Computed values

Compound & System & Method & Remark & Result \\
\hline
TMS-functionalized α-cristobalite SiO$_{2}$(101) with 2.4 O-TMS and 2.4 OH per nm² & C atom (in C4H8O; bonded to H, O and C, and to C of the surface) of reacted butanal (turned into C5H11O (with CH3 from the slab, on Si)), areal coverage of 0.61 per square nanometer & PBEsol ΔSCF on r²SCAN+rVV10 geometries & not checked against measurements; one of several forms of this termination; other products may be lower & core-level C 1s binding-energy shift (relative to C bonded to H, O and C in gaseous butanal) -2.51 eV \\
clean Ru(0001) surface & reaction TiCl4 → TiCl3* + Cl* at a full inhibitor layer of acetylacetone (enol) (bound by Hacac → C5H7O2* + ½ H2; 2.5 per nm²), at a gas pressure of 10 Pa, in a 1.57 nm² simulation cell & transition-state theory on r²SCAN+rVV10 & not checked against measurements; from a constrained structure, not a true saddle; other bonds change too; the inhibitors move aside, over an unknown barrier; the top may be a constrained point on the way into the layer; with estimated vibrations & log10 A (s⁻¹), reaction from the adsorbed state, 250 °C 12.1; log10(k/s⁻¹) from the adsorbed state at 250 °C 9.5 \\
a-AlF$_{3}$ & reaction AlCl* + 2 F* → Al vacancy + AlF2Cl(g) at a top Al atom (originally bonded to 5 F), 1.39 nm^2 surface supercell & HSE06-D3(BJ)//r²SCAN+rVV10 & not checked against measurements; one site of one small amorphous model & etch product desorption energy 3.85 eV \\
a-In$_{2}$O$_{3}$ & O atom (bonded to 4 In; 3.52 Å from the defect) at interstitial H (charge +1; as a hydroxyl; nearest metals In at 2.6 Å, In at 2.6 Å, In at 2.9 Å, In at 3.0 Å and In at 3.2 Å) & r2SCAN & such values missed their lab check; a learned potential made the glass & ¹⁷O quadrupole coupling constant (C_Q) 2.90 MHz; EFG asymmetry parameter η 0.20 \\
gas-phase reaction In(iPrCp) → In + iPrCp & - & a collision-limit estimate on r²SCAN-D4//PBE0-D3(BJ) & not checked against measurements; spin-orbit coupling is treated only roughly & upper-limit estimate of log10(k$_{∞}$ / s⁻¹) at T = 200 °C -15.2; upper-limit estimate of log10(k$_{∞}$ / s⁻¹) at T = 300 °C -9.6; upper-limit estimate of log10(k$_{∞}$ / s⁻¹) at T = 400 °C -5.7 \\
loss of F⁺ from gas-phase SF$_{5}$Cl⁺ leaving neutral SF$_{4}$Cl & - & ωB97M-V//ωB97X-D3(BJ) & not checked against measurements & dissociation energy (T = 0 K) 9.52 eV \\
LaF$_{3}$(0001) facet & reaction La* + CH3CN(g) → La(CH3CN)* at a top La atom (originally bonded to 9 F), 1.33 nm^2 surface supercell & r²SCAN+rVV10 & not checked against measurements & reaction energy for uptake of the ligand -0.67 eV \\
adsorbate-free anatase TiO$_{2}$(101) & reaction Ti* + TaCl5(g) → [1 Ta in Ti's place, with 1 Cl adsorbed]* + TiCl4(g) at a top Ti atom (originally bonded to 5 O), 1.55 nm^2 surface supercell & HSE06-D3(BJ)//r²SCAN+rVV10 & not checked against measurements & conversion energy ΔE$_{conv}$ -1.18 eV \\
polar orthorhombic (Pca21) Hf0.5Zr0.5O2 with Gd on 6.25% of the cation sites and compensating vacancies on 1.56% of the O sites & (001) film at -2% biaxial strain, one quasi-random Hf15Zr15Gd2O63 cell, uniform polarization reversal through the tetragonal structure & PBEsol & not checked against measurements & ΔE$_{sw}$ (switching barrier) 42.9 meV per formula unit; E$_{reversed}$ − E$_{initial}$ (dopants fixed in place) 21.9 meV per formula unit; P$_{sp}$ (half the switching charge along c) 54.2 μC cm⁻² \\
aqueous cleavage of the Si-O bond of SiF-O at a corner of the cage Si4O6, whose other corners bear H (a cluster model of SiO2) by acid hydrolysis with H3O⁺ & 3 extra explicit H2O, [etchant] = 1 M, associative alternative to the lowest pathway found & r²SCAN-D4/SMD//B3LYP-D4 & this method missed its lab check; probably too high, as the hydronium must stay beside the bond & activation free energy at 25 °C (largest rise from the reactants or any earlier minimum) 55.5 kJ/mol \\
the reaction CCHCHCHCCC* + O* → CCCHCHCCC* + OH* on Mo(110) & - & harmonic transition-state theory on optB88-vdW//rev-vdW-DF2 & the same calculation in rev-vdW-DF2 missed its lab check on barriers; the barrier may be far too high, as the path may not begin at the reactant's lowest pose & log10 of the forward rate constant in site⁻¹ s⁻¹ at 200 °C and unit coverages -6.1; log10 of the forward rate constant in site⁻¹ s⁻¹ at 300 °C and unit coverages -2.7; log10 of the forward rate constant in site⁻¹ s⁻¹ at 400 °C and unit coverages -0.4; 300 °C reverse rate constant per site at unit coverages, log10(k/s⁻¹) 2.8 \\
Si(111), with one OH on each top Si atom & C atom (in C3H9Si; bonded to 3 H and Si; one of 3 alike) of the adsorbed product of the step O-H* + SiMe3(NMe2) → O-SiMe3* + HNMe2, coverage 0.87 per nm² & PBEsol ΔSCF on r²SCAN+rVV10 geometries & its lab check passed, but had no case like this; an idealized termination; the product may have lower forms & C 1s XPS binding energy referred to the vacuum level of the surface before adsorption and calibrated to a single measured peak 288.55 eV \\